[PBEsol ΔSCF on HSE06 geometries] model 4 of the polar SiO2/4H-SiC interfaces, C atom (bonded to 1 H at 1.08 Å and 3 C at 1.64 to 1.65 Å; 0.9 Å from the defect's centre; 0.9 Å into the 4H-SiC from the interface at the Si face (0001) of 4H-SiC) at a regular C-C bond with added F (charge -1; 0.2 Å into the 4H-SiC from the interface at the Si face (0001) of 4H-SiC) in a stack (remark: atoms' shifts narrowly missed their lab check; one small model of the interface; the passivant doesn't stay bonded at the defect): ΔBE (C 1s, same atom, with defect minus without) = -0.57 eV, C 1s ΔBE, initial-state part (with defect minus without, same atom) = -0.56 eV, C 1s ΔBE, final-state part (with defect minus without, same atom) = -0.01 eV
[r2SCAN meta-GGA] chlorine impurity diffusion along the Σ7 [-111](321) STGB of FCC rhodium (remark: this method missed its lab check): energy barrier for migration along [-111] of the pair formed by Cl on a Rh site and a Rh vacancy = 1.59 eV, energy barrier for migration along [1-45] of the pair formed by Cl on a Rh site and a Rh vacancy = 1.73 eV, E_m(Cl_i) along [-111], interstitial or interstitialcy = 0.94 eV, E_m(Cl_i) along [1-45], interstitial or interstitialcy = 0.94 eV
[HSE06 ΔSCF on r2SCAN+rVV10 geometries] amorphous SiO2 with a surface OH density of 4.1 nm⁻², Mo atom (in Cl2Mo; bonded to 2 Cl, and to 3 O of the surface) of the adsorbed product of the step O-H* + (O)2MoCl3* → (O)3MoCl2* + HCl (earlier: MoCl5 binds at O-H and loses Cl as HCl, then the grafted group loses Cl as HCl to another O-H), coverage 0.69 per nm² (remark: its lab check passed, but had no case like this; one small patch, and a learned potential made the glass; the surface is metastable, as it has a lower form; its calibration, in a metal, may not carry over; the product may have lower forms; about the mean of a spin-split line; functionals disagree widely; less sure for a transition metal in a compound): Mo 3d5/2 binding energy (referenced to the vacuum level of the adsorbate-free surface, calibrated to one measured line) = 239.22 eV
[HSE06 on r2SCAN geometries] amorphous Ga-Zn-O with Ga:Zn = 5:1, O atom (neighbours Ga at 1.83 Å (which has 4 O), Ga at 1.85 Å (3 O), Ga at 1.90 Å (5 O); 3.36 Å from the defect) at an O vacancy holding one H (charge 0; as H on metal; the missing O was bonded to 3 Ga; nearest metals Ga at 1.6 Å, Ga at 1.7 Å, Ga at 2.3 Å, Ga at 3.3 Å and Ga at 3.4 Å) (remark: not checked against measurements; a learned potential made the glass; this form is never the stable one in HSE06): oxygen-17 isotropic hyperfine coupling (HFC) = -61.8 MHz, principal ¹⁷O hyperfine coupling constant of smallest magnitude = -51.0 MHz, principal value of A(¹⁷O) with the second-largest magnitude = -51.5 MHz, largest-magnitude principal component of the oxygen-17 hyperfine interaction = -82.7 MHz
[r2SCAN+rVV10] Si(001)-(2×1) surface terminated with hydrogen except at the reaction site, band of the antisymmetric Si-H stretch of SiH3 bonded to Si (mixed with the antisymmetric Si-H stretch of SiH3 bonded to C; one mode per cell) at the reacting site after the step Si2H6(g) → SiH3* + SiH3* (at the two atoms of one dimer (bare Si and bare C)), 2.4 nm² cell (remark: the product may have lower forms): ω_harm = 2208 cm-1, Morse-estimated fundamental ν_01 = 2131 cm-1, harmonic wavenumber ν̃ of the deuterated analogue (D instead of H) = 1595 cm-1
[RPBE] 2H-WSe2, N_Se–O_Se complex, 2H polytype, at the measured lattice, charge -1, C3v symmetry, local vibrational mode: the highest of 5, shared by the defect's N and O: harmonic vibrational wavenumber = 677 cm-1
[r2SCAN+rVV10] P42/nmc tetragonal Hf0.75Zr0.25O2, Y on 12.5% of cation sites, compensating O vacancies on 3.12% of O sites, stress-free, one quasi-random Hf21Zr7Y4O62 cell: density (ρ) = 8.915 g/cm3, effective frequency of the polar phonons = 225 cm-1
[DFT (PBEsol)] alpha-CaF2, Ti_i diffusion, path: the lowest for long-range travel, charge +2 (remark: the supercell may bias an open shell's anisotropy; not checked against measurements): lowest principal value of the migration dipole tensor, P_saddle − ⟨P_ground⟩ with the ground state averaged over its orientations (positive when it dilates the lattice) = 0.1 eV, intermediate principal value of the saddle-point elastic dipole tensor relative to the orientation-averaged ground state (positive = expansive) = 6.4 eV, largest eigenvalue of ΔP_ij = P_ij(saddle) − ⟨P_ij(ground state)⟩ averaged over orientations (positive for lattice expansion) = 12.7 eV
[r2SCAN ΔSCF on r2SCAN+rVV10 geometries] hydroxylated bixbyite In2O3(111), with 3.4 bridging OH per nm², C atom (in C5H7O2; bonded to O and 2 C; one of 2 alike) of reacted acetylacetone (enol) (split into C5H7O2 (on In) and H (on O)), coverage 0.56 per nm² (remark: not checked against measurements; other products may be lower): initial-state part of the C 1s shift (relative to C bonded to O and 2 C in gaseous Hacac, C-O 1.25 Å, C-C 1.43 to 1.50 Å) = -0.06 eV
[HSE06 hybrid DFT] MgZnSe2 [P-4m2, No. 115], Cl_i, an ordered alloy (remark: a lower state may be missing; a further charge may be stable; the guest may have taken a host atom's site; this method missed its lab check): highest thermodynamically stable charge state = 1 e
[DFT (PBEsol)] a 3-atom Fe cluster on bare MgO(100), lowest form found, unreacted with the surface (remark: the same calculation in r2SCAN+rVV10 missed its lab check; a cluster changed between flat and heaped in this method; its magnetic state differs between methods; the flat form isn't level): cluster binding energy per atom vs. separated adatoms on the surface (positive = bound) = 1.25 eV, ΔE for detaching one adatom to infinite separation on the surface = 1.97 eV, ΔE per atom relative to bulk metal = 2.73 eV, average energy per atom needed to remove all atoms of the cluster from the surface to vacuum as free atoms = 2.93 eV
[LAK on r2SCAN geometries] a-In–Ga–Zn–O with cation ratio In:Ga:Zn = 2:1:3, O atom (bonded to 1 Ga and 3 Zn; 2.92 Å from the defect) at interstitial H (charge +1; as a hydroxyl; nearest metals Ga at 2.4 Å, Zn at 2.6 Å, Zn at 2.7 Å, In at 2.7 Å and Ga at 3.0 Å) (remark: such values missed their lab check; a learned potential made the glass; the sign means little, as η is near 1): nuclear quadrupole coupling constant C_Q of ¹⁷O = 1.95 MHz
[r2SCAN+rVV10] orthorhombic (Pca2_1) HfO2(001) ferroelectric capacitor with Ru(0001) electrodes at zero bias, 8 cation planes thick, hcp Ru strained to fit the film, abrupt single-domain model, polarization counted from cubic fluorite, polarized from bottom to top, with one O moved from the film's outermost layer into the electrode at the top interface, one per 79 Å², neutral cell, planes counted from the interface that the polarization points away from (remark: not checked against measurements; the electrode is strained by up to 6.4%): Fermi-level-referenced band shift from the defect at cation plane 1 = -0.06 eV, Fermi-level-referenced band shift from the defect at cation plane 2 = -0.10 eV, Fermi-level-referenced band shift from the defect at cation plane 3 = -0.15 eV, Fermi-level-referenced band shift from the defect at cation plane 4 = -0.20 eV, Fermi-level-referenced band shift from the defect at cation plane 5 = -0.25 eV, Fermi-level-referenced band shift from the defect at cation plane 6 = -0.30 eV
[r2SCAN with half a core hole] a-In–Ga–Zn–O with cation ratio In:Ga:Zn = 4:1:1, O atom (of those within 4 Å) whose 1s level changes most at an O vacancy (charge 0) (remark: such values missed their lab check; a learned potential made the glass; some sites may ionize in a larger cell; some sites aren't minima in HSE06; some sites include a lasting rearrangement of the glass): O K-edge centroid scatter (1σ, 25 sites) = 0.34 eV, site-averaged O K-edge NEXAFS centroid for the 4 atoms with a first coordination shell of 2 In and 1 Ga (528–548 eV window, 1 eV broadening, calibrated to the experimental peak position of ZnO) = 538.59 eV, site-averaged O K-edge NEXAFS centroid for the 3 atoms with a first coordination shell of 2 In and 1 Zn (528–548 eV window, 1 eV broadening, calibrated to the experimental peak position of ZnO) = 538.45 eV, normalized first moment of the O K-edge absorption spectrum over 528–548 eV (1 eV broadening, calibrated to the measured ZnO peak, 3-site average for O bound to 3 In) = 538.28 eV, site-averaged O K-edge NEXAFS centroid for the 3 atoms with a first coordination shell of 3 In and 1 Zn (528–548 eV window, 1 eV broadening, calibrated to the experimental peak position of ZnO) = 538.32 eV, normalized first moment of the O K-edge absorption spectrum over 528–548 eV (1 eV broadening, calibrated to the measured ZnO peak, 6-site average for O bound to 4 In) = 538.15 eV
[r2SCAN+rVV10 on rev-vdW-DF2 geometries] hydroxylated α-Al2O3(1-102), with 4.1 terminal OH and 4.1 bridging OH per nm², ordered monolayer of the aminosilane C22H49NSi (O-H* + R-SiMe2(NMe2) → O-SiMe2R* + HNMe2, R = octadecyl) (remark: this kind of calculation missed its lab check): surface coverage giving the lowest energy per molecule, out of 2.05 and 2.74 = 2.05 molecules/nm²
[PW6B95-D3(BJ)//ωB97X-D3(BJ)] the product complex of the gas-phase protolysis Rh(C2H4)2(acac) + N2H4 → Rh(NH2NH)(C2H4)2 + Hacac, singlet; Hacac: acetylacetone (enol), acac: acetylacetonate (remark: not checked against measurements): H_rel (298 K, separated reactants as zero) = 55.2 kJ/mol